wurtzite-type AlN with zinc substituted on 8.33% and silicon on 8.33% of the cation sites ((0001) film at -3% biaxial strain, one quasi-random Al40Zn4Si4N48 cell, lowest unconstrained path found for polarization reversal in 48 formula units) was studied in r2SCAN+rVV10 (remark: not checked against measurements), where its switching barrier E$_b$ equals 97.5 meV per formula unit.
Within r2SCAN+rVV10, polar orthorhombic (Pca21) HfO2 with Gd on 12.5% of the cation sites, Ge on 6.25% of the cation sites and compensating vacancies on 3.12% of the O sites (stress-free, one quasi-random Hf26Gd4Ge2O62 cell, uniform polarization reversal with oxygen crossing the cation planes, through Pbcm) (remark: not checked against measurements; includes an atom's hop to another site) is found to have a switching barrier E$_b$ of 177.2 meV per formula unit, a ΔE(reversed − initial), same dopant site occupancy of 13.4 meV per formula unit and a P$_s$ = ΔP/2 along the c axis of 74.2 μC/cm².
HfO$_2$ (polar orthorhombic, No. 29) doped with Al on 6.25% of cation sites and F on 3.12% of anion sites (stress-free, one quasi-random Hf30Al2O62F2 cell, uniform polarization reversal with the polar and spacer layers swapping roles) was studied in LDA (remark: not checked against measurements), where its switching barrier E$_b$ equals 107.1 meV per formula unit, its ΔE(reversed − initial), same dopant site occupancy equals 34.5 meV per formula unit and its P$_s$ = ΔP/2 along the c axis equals 50.4 μC/cm².
Within HSE06 on r2SCAN+rVV10 geometries, polar orthorhombic (Pca21) ZrO2 with Y on 6.25% of the cation sites, Ga on 6.25% of the cation sites and compensating vacancies on 3.12% of the O sites (stress-free, one quasi-random Zr28Y2Ga2O62 cell, uniform polarization reversal with oxygen crossing the cation planes, through Pbcm) (remark: not checked against measurements) is found to have a switching barrier E$_b$ of 167.4 meV per formula unit.